{"compound": "CrNb3C4", "space_group": "Pm-3m", "method": "DFT (PBEsol)", "remark": "doubtful", "ΔH_mix relative to NbC (Fm-3m) and CrC (Fm-3m) [meV atom⁻¹]": 66.55}